DFT results

Task: estimate the HSE06 result for LaRbF<sub>4</sub> [#62].
Answer: calculated energy gap 9.12 eV